Compound & Space group & Functional & Remark & Result & measured \\
\hline
Sr3TcO6 & P21/c & DFT-PBE & - & atomic volume 15 Å3/atom & - \\
Cs2Pb(SeO3)2 & No. 166 & DFT-HSE06 & - & net spin moment 0.0 μB/atom & - \\
iron sesquioxide & No. 44 & DFT-PBE & - & net spin moment 0.0 μB/atom & Fe2O3 (γ): saturation moment per atom 0.46 μB \\
PbFCl-type dysprosium oxide chloride & - & DFT-HSE06 & 4f levels left out & calculated smallest direct band-gap energy Eg,dir 6.47 eV & - \\
Ba3UO6 & No. 225 & DFT-r2SCAN & - & atomic volume 19 Å3/atom & - \\
LiCu2F6 & No. 5 & DFT-r2SCAN & - & formation energy from the elements -2.1 eV per atom & - \\
chromic fluoride & No. 62 & r2SCAN+U & - & maximum altermagnetic spin splitting 0.07 eV; avg. altermagnetic splitting ΔE_avg 0.010 eV; energy by which the lowest altermagnetic ordering is favored over its best non-AM competitor 1.6 meV per magnetic atom & - \\
Sr2CaBN3 & No. 123 & DFT-HSE06 & - & calculated energy gap 1.7 eV & - \\
NaHfTaWO8 & No. 82 & DFT-HSE06 & - & calculated smallest direct band-gap energy Eg,dir 4.73 eV & - \\
Mn2Ni4SnSb & No. 166 & DFT-r2SCAN & - & net spin moment 1.1 μB/atom & - \\
GdYZr3N5 & No. 160 & DFT-r2SCAN & - & K0 220 GPa & - \\
K2ZrSiO5 & Pnma & DFT-r2SCAN & - & atomic volume 14 Å3/atom & - \\